Pd5PbSi [R3m] by SevenNet-l3i5 (machine-learned potential) => elastic stiffness coefficient c11 135.8 GPa, elastic stiffness coefficient c12 159.3 GPa, elastic stiffness coefficient c13 83.03 GPa, elastic stiffness coefficient c33 162.8 GPa, elastic stiffness coefficient c44 18.53 GPa